In₄AsP₂N in P4̄2m; GFN1-xTB (tight binding); bulk elastic modulus: 64 GPa
perovskite KMgF3 in Pm-3m; PBE+D3(BJ); electron effective mass: 0.52 m0
HfBaSe₆, two-dimensional crystal; PBE (remark: doubtful); WF: 6.17 eV
NaK₃Te₂O₈ in P3̄m1; PBEsol; formation enthalpy: -1.43 eV atom⁻¹
Al₆NiPt₃ in P3m1, (112̄0) surface, 4.2 Å film; PBEsol; calculated band gap: 0.00 eV
MoZrCS in P6̄m2; PBE; N(E) within ~0.4 eV of EF: 0.508 states/eV per atom
SnGeSSe3 in Pm, neutral Sn-on-Ge antisite (next to 1 S and 5 Se), 24-atom cell, from the pure elements; PET-OMat-S (machine-learned potential) (remark: doubtful: it includes the strain energy of another functional's geometry); formation enthalpy: -0.46 eV
Ga₃As₂Sb in Imm2, (010) surface, 18.6 Å film; PBE; valence band maximum below the vacuum level: 4.53 eV
SnSi2CGe2 in Imm2, (010) surface, 5.8 Å film; PBEsol; average distance from each atom to its closest neighbor: 2.234 angstrom; geometric slab thickness excluding atomic radii: 4.809 angstrom; min. internuclear distance: 1.910 angstrom
PdNiSi2 in P21/m, (001) surface, 17.5 Å film; LDA; WF: 4.68 eV
PtSSe in P3m1, Ti_Pt defect (next to 6 Se), 1 in 8; r²SCAN (remark: doubtful: it includes the strain energy of another functional's geometry); substitutional energy: -2.16 eV
TiV3CoPd3Si4 in Pm; SevenNet-l3i5 (machine-learned potential); V/N: 13.9 A^3/atom
zinc-blende SnGe, Snᵢ[0] defect, 32-atom cell; PBEsol; N(E) within ~0.4 eV of EF: 0.236 states/eV per atom
CsKH2F4 in I422, Ca substituting for K, 1 in 4; SevenNet-0 (machine-learned potential); substitutional energy: -1.62 eV
CuAl3 in C2/m, (010) surface, 9.8 Å film; PBEsol (remark: doubtful); N(E) within ~0.2 eV of EF: 0.312 states/eV per atom
Hf2ZrSe5Te in P3m1; PBE+D3(BJ); N(E) within ~0.4 eV of EF: 0.159 states/eV per atom